Q: What does HSE06 ΔSCF give for a Si atom (bonded to 3 Si at 2.37 to 2.38 Å; 0.0 Å from the defect's centre; 0.3 Å into the Si from the interface) at a Si dangling bond (backed by three Si, a centre of the Pb family) (charge -1; 0.3 Å into the Si from the interface) in a stack of Si(111)–SiO2 interface (remark: atoms' shifts narrowly missed their lab check; one small model of the interface; the frozen core made Si's shifts 12% too large in test molecules)?
A: The XPS binding-energy shift of Si 2p from the same atom's defect-free value is -1.53 eV.

Q: What does PBEsol ΔSCF on r2SCAN geometries give for a bismuth substitutional paired with an interstitial fluorine atom in Si-I (charge 0, atom: Si with 1 F at 1.73 Å, 3 Si at 2.36 Å and 1 Bi at 2.75 Å, 1.7 Å from the defect) (remark: such values missed their lab check; one k-point can split like atoms by about 0.3 eV; the frozen core may make Si's shifts 10 to 20% too large)?
A: The Si 2p core-level shift relative to the perfect crystal is 0.55 eV.